r²SCAN+SOC predicts that alpha-Mg2P2O7 (P21/c) has a valence-band spin-splitting energy of 0.00 meV, a coefficient α of the SOC-induced valence-band spin splitting of 0.00 eV Å, a CB spin splitting of 0.00 meV and a conduction band spin splitting parameter αc of 0.00 eV Å.

r²SCAN+SOC predicts that Zr2TiSnO8 (P2) has a valence-band spin-splitting energy of 0.00 meV and a CB spin splitting of 21 meV.

r²SCAN+SOC predicts that C8H6CuN3 (P2_1/c) has a valence-band spin-splitting energy of 0.00 meV, a coefficient α of the SOC-induced valence-band spin splitting of 0.00 eV Å, a CB spin splitting of 0.00 meV and a conduction band spin splitting parameter αc of 0.00 eV Å.

r²SCAN+SOC predicts that LuY15O24 (C2) has a valence-band spin-splitting energy of 35 meV and a CB spin splitting of 0.00 meV.

r²SCAN+SOC predicts that C3H8S2 (P21/c) has a valence-band spin-splitting energy of 0.00 meV, a coefficient α of the SOC-induced valence-band spin splitting of 0.00 eV Å, a CB spin splitting of 0.00 meV and a conduction band spin splitting parameter αc of 0.00 eV Å.

r²SCAN+SOC predicts that Cs3NaPt2(CN)8·3H2O (C2/c) has a valence-band spin-splitting energy of 0.00 meV, a coefficient α of the SOC-induced valence-band spin splitting of 0.00 eV Å, a CB spin splitting of 0.00 meV and a conduction band spin splitting parameter αc of 0.00 eV Å.

r²SCAN+SOC predicts that (NH4)2PdCl6 (P2_1/c) has a valence-band spin-splitting energy of 0.00 meV, a coefficient α of the SOC-induced valence-band spin splitting of 0.00 eV Å, a CB spin splitting of 0.00 meV and a conduction band spin splitting parameter αc of 0.00 eV Å.

r²SCAN+SOC predicts that BiMgSe2I (C2/m) has a valence-band spin-splitting energy of 0.00 meV, a coefficient α of the SOC-induced valence-band spin splitting of 0.00 eV Å, a CB spin splitting of 0.00 meV and a conduction band spin splitting parameter αc of 0.00 eV Å.

r²SCAN+SOC gives C2H6S2 (P2_1/c) a valence-band spin-splitting energy of 0.00 meV, a coefficient α of the SOC-induced valence-band spin splitting of 0.00 eV Å, a CB spin splitting of 0.00 meV and a conduction band spin splitting parameter αc of 0.00 eV Å.

r²SCAN+SOC gives ZrAsO4 (Cm) a valence-band spin-splitting energy of 2 meV and a CB spin splitting of 6 meV.

r²SCAN+SOC gives LiTaAs2O6 (C2) a valence-band spin-splitting energy of 19 meV, a CB spin splitting of 32 meV and a conduction band spin splitting parameter αc of 0.12 eV Å.

r²SCAN+SOC predicts that NaCdSbS3 (C2/c) has a valence-band spin-splitting energy of 0.00 meV, a coefficient α of the SOC-induced valence-band spin splitting of 0.00 eV Å, a CB spin splitting of 0.00 meV and a conduction band spin splitting parameter αc of 0.00 eV Å.

r²SCAN+SOC predicts that CaNbO2N (P2_1/c) has a valence-band spin-splitting energy of 0.00 meV, a coefficient α of the SOC-induced valence-band spin splitting of 0.00 eV Å, a CB spin splitting of 0.00 meV and a conduction band spin splitting parameter αc of 0.00 eV Å.

r²SCAN+SOC predicts that C8H12O2 (P-1) has a valence-band spin-splitting energy of 0.00 meV, a coefficient α of the SOC-induced valence-band spin splitting of 0.00 eV Å, a CB spin splitting of 0.00 meV and a conduction band spin splitting parameter αc of 0.00 eV Å.

r²SCAN+SOC predicts that K2Zn3SnP4 (Cm) has a valence-band spin-splitting energy of 0.00 meV, a CB spin splitting of 0.00 meV and a conduction band spin splitting parameter αc of 0.12 eV Å.

r²SCAN+SOC gives K5H4Br (R-3m) a valence-band spin-splitting energy of 0.00 meV, a coefficient α of the SOC-induced valence-band spin splitting of 0.00 eV Å, a CB spin splitting of 0.00 meV and a conduction band spin splitting parameter αc of 0.00 eV Å.

r²SCAN+SOC predicts that Rb2SiOSe2 (C2/m) has a valence-band spin-splitting energy of 0.00 meV, a coefficient α of the SOC-induced valence-band spin splitting of 0.00 eV Å, a CB spin splitting of 0.00 meV and a conduction band spin splitting parameter αc of 0.00 eV Å.

r²SCAN+SOC predicts that ZnZrO3 (R-3c) has a valence-band spin-splitting energy of 0.00 meV, a coefficient α of the SOC-induced valence-band spin splitting of 0.00 eV Å, a CB spin splitting of 0.00 meV and a conduction band spin splitting parameter αc of 0.00 eV Å.

r²SCAN+SOC predicts that α-cristobalite GeO2 has a valence-band spin-splitting energy of 0.00 meV and a CB spin splitting of 0.00 meV.

r²SCAN+SOC predicts that C11H17N5O (P-1) has a valence-band spin-splitting energy of 0.00 meV, a coefficient α of the SOC-induced valence-band spin splitting of 0.00 eV Å, a CB spin splitting of 0.00 meV and a conduction band spin splitting parameter αc of 0.00 eV Å.

r²SCAN+SOC predicts that Cd2Ti3O8 (C2/m) has a valence-band spin-splitting energy of 0.00 meV, a coefficient α of the SOC-induced valence-band spin splitting of 0.00 eV Å, a CB spin splitting of 0.00 meV and a conduction band spin splitting parameter αc of 0.00 eV Å.

r²SCAN+SOC gives C20H18I2N2O6Pd (P-1) a valence-band spin-splitting energy of 0.00 meV, a coefficient α of the SOC-induced valence-band spin splitting of 0.00 eV Å, a CB spin splitting of 0.00 meV and a conduction band spin splitting parameter αc of 0.00 eV Å.

r²SCAN+SOC gives Li2TlNbS4 (I-42m) a valence-band spin-splitting energy of 0.00 meV, a CB spin splitting of 8 meV and a conduction band spin splitting parameter αc of 0.14 eV Å.

r²SCAN+SOC predicts that C22H20N6NiS4 (P-1) has a valence-band spin-splitting energy of 0.00 meV, a coefficient α of the SOC-induced valence-band spin splitting of 0.00 eV Å, a CB spin splitting of 0.00 meV and a conduction band spin splitting parameter αc of 0.00 eV Å.